First-principles data

gaseous Ge(OH), name: hydroxogermanium | G0W0@ωB97X-D3(BJ)//ωB97X-D3(BJ) (remark: not checked against measurements) | ionization energy of occupied level 7, counted from the highest, degenerate levels grouped: 17.8 eV | ionization energy of occupied level 8, counted from the highest, degenerate levels grouped: 18.1 eV | ionization energy of occupied level 9, counted from the highest, degenerate levels grouped: 30.8 eV
gaseous Si(iBu)F2, name: difluoro(isobutyl)silicon | G0W0@ωB97X-D3(BJ)//ωB97X-D3(BJ) (remark: not checked against measurements) | ionization energy of occupied level 7, counted from the highest, degenerate levels grouped: 14.0 eV | ionization energy of occupied level 8, counted from the highest, degenerate levels grouped: 15.2 eV | ionization energy of occupied level 9, counted from the highest, degenerate levels grouped: 15.4 eV | ionization energy of occupied level 10, counted from the highest, degenerate levels grouped: 15.5 eV | ionization energy of occupied level 11, counted from the highest, degenerate levels grouped: 15.5 eV | ionization energy of occupied level 12, counted from the highest, degenerate levels grouped: 15.8 eV
gaseous CuCp(PH3), name: (cyclopentadienyl)(phosphine)copper | G0W0@ωB97X-D3(BJ)//ωB97X-D3(BJ) (remark: not checked against measurements) | ionization energy of occupied level 7, counted from the highest, degenerate levels grouped: 13.1 eV | ionization energy of occupied level 8, counted from the highest, degenerate levels grouped: 13.3 eV | ionization energy of occupied level 9, counted from the highest, degenerate levels grouped: 14.7 eV | ionization energy of occupied level 10, counted from the highest, degenerate levels grouped: 16.8 eV | ionization energy of occupied level 11, counted from the highest, degenerate levels grouped: 17.3 eV | ionization energy of occupied level 12, counted from the highest, degenerate levels grouped: 21.7 eV
gaseous RhCp(CO)(PF3), name: carbonyl(cyclopentadienyl)(trifluorophosphine)rhodium | G0W0@ωB97X-D3(BJ)//ωB97X-D3(BJ) (remark: not checked against measurements) | ionization energy of occupied level 7, counted from the highest, degenerate levels grouped: 12.9 eV | ionization energy of occupied level 8, counted from the highest, degenerate levels grouped: 13.7 eV | ionization energy of occupied level 9, counted from the highest, degenerate levels grouped: 14.3 eV | ionization energy of occupied level 10, counted from the highest, degenerate levels grouped: 14.5 eV | ionization energy of occupied level 11, counted from the highest, degenerate levels grouped: 15.5 eV | ionization energy of occupied level 12, counted from the highest, degenerate levels grouped: 15.6 eV
gaseous Hf(GeH3)Cl3, name: trichloro(germyl)hafnium | G0W0@ωB97X-D3(BJ)//ωB97X-D3(BJ) (remark: not checked against measurements) | ionization energy of occupied level 7, counted from the highest, degenerate levels grouped: 14.2 eV | ionization energy of occupied level 8, counted from the highest, degenerate levels grouped: 18.0 eV | ionization energy of occupied level 9, counted from the highest, degenerate levels grouped: 25.1 eV
gaseous ZrCl(NH2)2, name: diamidochlorozirconium | G0W0@ωB97X-D3(BJ)//ωB97X-D3(BJ) (remark: not checked against measurements) | ionization energy of occupied level 7, counted from the highest, degenerate levels grouped: 13.5 eV | ionization energy of occupied level 8, counted from the highest, degenerate levels grouped: 16.4 eV | ionization energy of occupied level 9, counted from the highest, degenerate levels grouped: 23.8 eV | ionization energy of occupied level 10, counted from the highest, degenerate levels grouped: 25.9 eV | ionization energy of occupied level 11, counted from the highest, degenerate levels grouped: 36.5 eV | ionization energy of occupied level 12, counted from the highest, degenerate levels grouped: 37.0 eV
gaseous Hf(OiPr)3, name: triisopropoxohafnium | G0W0@ωB97X-D3(BJ)//ωB97X-D3(BJ) (remark: not checked against measurements) | ionization energy of occupied level 7, counted from the highest, degenerate levels grouped: 13.6 eV | ionization energy of occupied level 8, counted from the highest, degenerate levels grouped: 13.7 eV | ionization energy of occupied level 9, counted from the highest, degenerate levels grouped: 14.7 eV | ionization energy of occupied level 10, counted from the highest, degenerate levels grouped: 15.3 eV | ionization energy of occupied level 11, counted from the highest, degenerate levels grouped: 16.2 eV | ionization energy of occupied level 12, counted from the highest, degenerate levels grouped: 19.1 eV
gaseous SiCl2(AsH3), name: (arsine)dichlorosilicon | G0W0@ωB97X-D3(BJ)//ωB97X-D3(BJ) | ionization energy of occupied level 7, counted from the highest, degenerate levels grouped: 13.2 eV | ionization energy of occupied level 8, counted from the highest, degenerate levels grouped: 14.6 eV | ionization energy of occupied level 9, counted from the highest, degenerate levels grouped: 16.4 eV
gaseous 1,2,4,5-C6H2F4, name: 1,2,4,5-tetrafluorobenzene | G0W0@ωB97X-D3(BJ)//ωB97X-D3(BJ) | ionization energy of occupied level 7, counted from the highest, degenerate levels grouped: 15.9 eV | ionization energy of occupied level 8, counted from the highest, degenerate levels grouped: 16.3 eV | ionization energy of occupied level 9, counted from the highest, degenerate levels grouped: 16.6 eV | ionization energy of occupied level 10, counted from the highest, degenerate levels grouped: 16.8 eV | ionization energy of occupied level 11, counted from the highest, degenerate levels grouped: 17.3 eV | ionization energy of occupied level 12, counted from the highest, degenerate levels grouped: 17.5 eV
gaseous Cr(acac), name: (acetylacetonato)chromium | G0W0@ωB97X-D3(BJ)//ωB97X-D3(BJ) (remark: not checked against measurements) | ionization energy of occupied level 7, counted from the highest, degenerate levels grouped: 10.3 eV | ionization energy of occupied level 8, counted from the highest, degenerate levels grouped: 10.7 eV | ionization energy of occupied level 9, counted from the highest, degenerate levels grouped: 12.2 eV | ionization energy of occupied level 10, counted from the highest, degenerate levels grouped: 12.8 eV | ionization energy of occupied level 11, counted from the highest, degenerate levels grouped: 13.5 eV | ionization energy of occupied level 12, counted from the highest, degenerate levels grouped: 13.5 eV
gaseous HfF2Cl2, name: dichlorodifluorohafnium | G0W0@ωB97X-D3(BJ)//ωB97X-D3(BJ) (remark: not checked against measurements) | ionization energy of occupied level 7, counted from the highest, degenerate levels grouped: 15.9 eV | ionization energy of occupied level 8, counted from the highest, degenerate levels grouped: 16.5 eV | ionization energy of occupied level 9, counted from the highest, degenerate levels grouped: 25.2 eV | ionization energy of occupied level 10, counted from the highest, degenerate levels grouped: 36.4 eV
gaseous IrCp(CO)(NMe3), name: carbonyl(cyclopentadienyl)(trimethylamine)iridium | G0W0@ωB97X-D3(BJ)//ωB97X-D3(BJ) (remark: not checked against measurements) | ionization energy of occupied level 7, counted from the highest, degenerate levels grouped: 11.5 eV | ionization energy of occupied level 8, counted from the highest, degenerate levels grouped: 13.0 eV | ionization energy of occupied level 9, counted from the highest, degenerate levels grouped: 13.2 eV | ionization energy of occupied level 10, counted from the highest, degenerate levels grouped: 13.6 eV | ionization energy of occupied level 11, counted from the highest, degenerate levels grouped: 13.8 eV | ionization energy of occupied level 12, counted from the highest, degenerate levels grouped: 13.9 eV